First-principles data

r²SCAN with a full core hole run on InGaZnO4 (amorphous, low density, 5.53 g/cm³), O atom (neighbours Ga at 1.83 Å (which has 4 O), In at 2.13 Å (5 O), In at 2.13 Å (5 O)), defect-free, quenched sample 4, 1 eV broadening, energy scale calibrated to ZnO's measured peak (remark: not checked against measurements; a learned potential made the glass) finished: O K-edge σ_abs at peak 1 of 3 = 1.09 Mb, X-ray absorption cross-section σ at the 2nd of 3 O K-edge peaks = 0.95 Mb, O K-edge XANES intensity at the top of peak 3 of 3 (as a cross section) = 0.38 Mb
r²SCAN+rVV10 on rescaled rev-vdW-DF2 geometries run on substitutional Ti at a site 2.5 Å below the Cu(110) surface (remark: the same calculation in rev-vdW-DF2 missed its lab check on pure metals) finished: formation energy of substitutional Ti on the Cu site (referenced to the elemental solids) = 0.04 eV, segregation energy relative to the equivalent site 3.7 Å below the surface (negative if this site is favored) = -0.28 eV
HSE run on monoclinic ZrO2 [P21/c], interstitial Mo finished: nearest-neighbor Mo-O distance (charge state 0) = 2.10 Å
LC-ωPBE-D3(BJ)/SMD//B3LYP-D4 run on hydrolytic Si–N scission by the acid H3O⁺(aq) in a SiF3-NH2 cluster representing silicon nitride, 3 further explicit waters, etchant at 1 mol/L, associative path (remark: this method missed its lab check; the change with temperature is unreliable; probably too high, as the hydronium must stay beside the bond; ωB97M-V's Si-N barriers are far below those from measured etch rates) finished: per-bond log10 TST rate (rate in s⁻¹) for 1 M etchant at T = 80 °C = 2.7, per-bond log10 TST rate (rate in s⁻¹) for 1 M etchant at T = 160 °C = 2.7
r²SCAN run on the (10-13)[1-210] symmetric tilt grain boundary in hcp Re (remark: not checked against measurements) finished: ideal work of separation = 6.36 J m⁻²
PBEsol + Boltzmann transport with a constant mean free path run on orthorhombic InBa [Cmcm, No. 63], r2SCAN structure, axes c < a < b (remark: the same calculation in r2SCAN missed its lab check; the mean Hall coefficient's sign depends on the scattering that is assumed) finished: low-field Hall coefficient R_0 for H ∥ a at T = 295 K = -0.005 ×10⁻¹⁰ m³/C, low-field Hall coefficient R_0 for H ∥ b at T = 295 K = 4.20 ×10⁻¹⁰ m³/C, ordinary part of the weak-field Hall coefficient at 295 K for H//c (R_H < 0 if electron-like) = -10.4 ×10⁻¹⁰ m³/C, directional mean of the ordinary Hall coefficient for ω_cτ ≪ 1 at 295 K (R_H < 0 for electrons) = -2.05 ×10⁻¹⁰ m³/C
HSE run on Ni5Sb2 [C2/m], r2SCAN structure, axes b < c < a finished: average Fermi velocity = 5.70 ×10⁵ m/s
PBEsol on HSE06 geometries run on zinc blende Si0.5Ge0.5, vacancy–vacancy defect pair (Vac(Si)–Vac(Ge)), an ordered alloy, charge +1, spin 1/2, about Cs symmetry, nucleus: Si with 3 Ge at 2.39 to 2.40 Å, with the most spin finished: local spin population from Voronoi analysis = 0.277 electrons
HSE06-D3(BJ)//r²SCAN+rVV10 run on amorphous AlF3, reaction Al(hfac)* + F* + Hhfac(g) → Al(hfac)2* + HF(g) at a top Al atom (originally bonded to 5 F), 1.39 nm² cell (remark: not checked against measurements; crowded by its periodic images; one site of one small amorphous model) finished: ΔE of ligand uptake = -0.19 eV
r²SCAN run on monoclinic Al7BN8 [Cm, No. 8], molybdenum dopant on an aluminum site, an ordered alloy, on the 4b site with 4 N neighbours at a mean 1.90 Å finished: nearest-neighbor Mo-N distance (charge state +3) = 1.80 Å, off-center distance of the Mo dopant, charge state +3 = 0.14 Å, nearest-neighbor Mo-N distance (charge state +2) = 1.81 Å, off-center distance of the Mo dopant, charge state +2 = 0.14 Å, nearest-neighbor Mo-N distance (charge state +1) = 1.95 Å, off-center distance of the Mo dopant, charge state +1 = 0.17 Å
r²SCAN + Kubo-Greenwood on PBEsol geometries run on orthorhombic nickel monosilicide [Pnma, No. 62], random distribution of interstitial hydrogen, 6.2 per 100 lattice sites, atoms at rest, averaged over directions (remark: not checked against measurements; the extrapolation to zero broadening is over 20% unsure; may be somewhat high, as the method gives the perfect crystal a resistivity too) finished: residual electrical resistivity = 4.4 μΩ cm, residual electrical resistivity normalized by defect concentration = 0.70 μΩ cm per % of sites
B2GP-PLYP-D3(BJ)//ωB97X-D3(BJ) run on the gas-phase ion-pair formation e⁻ + TaCl4(OMe) → TaCl4⁻ + OCH3⁺ (rearranged) + e⁻ (remark: not checked against measurements; a ground state's spin is unsure) finished: minimum energy thermochemically required for the reaction at 0 K = 9.68 eV
harmonic transition-state theory on r²SCAN+rVV10//rev-vdW-DF2 run on Al(CH3CH(CH2)CH3)2 + TiBr4 → Al(CH3CH(CH2)CH3)2Br + TiBr3 (all species adsorbed, γ-TiAl(110), Al termination) (remark: the same calculation in rev-vdW-DF2 missed its lab check on barriers; the energy of spin polarization is rev-vdW-DF2's; the program warned about an electronic state; close to its periodic image, so may depend on the cell's size; the slab's lower magnetic state isn't used) finished: 300 °C reverse rate constant per site at unit coverages, log10(k/s⁻¹) = 11.9
HSE run on monoclinic HfO2 [P21/c], interstitial Ta, net spin 0 μB at charge +1 and 1 μB at charge 0 (remark: such values missed their lab check) finished: relaxation energy in charge state +1, from the equilibrium geometry of charge state 0 = 0.82 eV, Huang–Rhys factor in charge state +1, starting from the geometry of charge state 0 = 30, effective phonon energy ħΩ in charge state +1, along the +1/0 configuration coordinate = 21 meV, relaxation energy in charge state 0, from the equilibrium geometry of charge state +1 = 1.27 eV, Huang–Rhys factor in charge state 0, starting from the geometry of charge state +1 = 44, effective phonon energy ħΩ in charge state 0, along the +1/0 configuration coordinate = 24 meV
scalar-relativistic r²SCAN run on isolated system of one neutral aluminum atom and one neutral argon atom, lowest electronic state found, relative to the separate atoms (remark: not checked against measurements) finished: E_int at R = 1.5 Å = 10.96 eV, E_int at R = 1.6 Å = 7.523 eV, E_int at R = 1.8 Å = 3.687 eV, E_int at R = 2 Å = 1.905 eV, E_int at R = 2.2 Å = 1.023 eV, E_int at R = 2.4 Å = 0.559 eV
harmonic transition-state theory on optB88-vdW//rev-vdW-DF2 run on CCHCHC* decomposition to CHCHC* and C* over Si/Ti-terminated TiSi2(131) (C54 phase, a < b < c) (remark: the same calculation in rev-vdW-DF2 missed its lab check on barriers; the saddle has no imaginary mode on a rigid slab; the barrier may be too low, as DFT didn't follow the whole path) finished: base-10 logarithm of the forward reaction rate constant in s⁻¹ at 200 °C = -2.5, base-10 logarithm of the forward reaction rate constant in s⁻¹ at 300 °C = 0.2, base-10 logarithm of the forward reaction rate constant in s⁻¹ at 400 °C = 2.2
PBEsol ΔSCF on r²SCAN+rVV10 geometries run on unpassivated silicon (100) in the p(2×2) tilted-dimer structure, C atom (in C6H7; bonded to 3 C, and to Si of the surface) of reacted Pt(MeCp)Me3 (split into C8H13Pt (on Si) and CH3 (on Si)), coverage 0.85 per nm² (remark: not checked against measurements; other products may be lower) finished: core-level C 1s binding-energy shift (relative to C bonded to 3 C and Pt in gaseous Pt(MeCp)Me3) = -0.80 eV
r²SCAN+rVV10 run on perovskite SrTiO3 supercell of 4 formula units with 1 Sr replaced by La and another 1 by Li, lowest arrangement found, stress-free, space group Cm (remark: not checked against measurements) finished: mean strontium–ligand distance = 2.694 Å, shortest Sr bond length = 2.434 Å, effective number of nearest neighbors around Sr = 10.7, largest strontium shift from the ideal position = 0.18 Å, mean lithium–ligand distance = 2.151 Å, shortest Li bond length = 2.103 Å
r²SCAN+rVV10//rev-vdW-DF2 run on reaction of adsorbed acac with adsorbed O to give adsorbed CH3C(O)CHC(CH2)O and OH on Mo(321), acac: acetylacetonate (remark: not checked against measurements) finished: ΔE_rxn (species adsorbed separately) = 0.08 eV
r²SCAN run on beta-trisilicon tetranitride, carbon interstitial, in its lowest form at each charge (remark: the supercell may bias an open shell's anisotropy; not checked against measurements) finished: biaxial strain coefficient of the formation energy ((001) plane, tensile strain positive) in charge state -1, Fermi energy at the valence-band maximum = -40 meV/%, rate of change of the formation energy with uniaxial-stress tensile strain along [100], q = -1, Fermi energy at the valence band edge, lowest value over orientations = -47 meV/%, max ∂E_form/∂ε for [100] uniaxial stress, tension positive, maximum taken over orientations, charge state q = -1, ε_F = VBM = 25 meV/%
PBE0-D3(BJ)//ωB97X-D3(BJ) run on the gas-phase dissociative electron attachment e⁻ + AsHBr → AsBr + H⁻ (remark: not checked against measurements) finished: minimum energy thermochemically required for the reaction at 0 K = 2.10 eV
CCSD(T)//ωB97X-D3(BJ) run on the gas-phase dissociative electron attachment e⁻ + SiHF2I → SiHF2⁻ + I (remark: not checked against measurements) finished: minimum energy thermochemically required for the reaction at 0 K = 1.62 eV
r²SCAN+rVV10//rev-vdW-DF2 run on an adlayer of CH3 on Si-terminated Mo5Si3(110), 1.01 nm² cell (remark: not checked against measurements; a forced packing, past saturation) finished: mean adsorption energy (per adsorbate, negative for favorable adsorption) at a surface density of 11.9 nm⁻² = -1.48 eV
RPBE//rev-vdW-DF2 run on CO on Co(0001), 0.85 nm² cell (remark: not checked against measurements; a forced packing, past saturation) finished: mean adsorption energy (per adsorbate, negative for favorable adsorption) at a surface density of 15.3 nm⁻² = -0.54 eV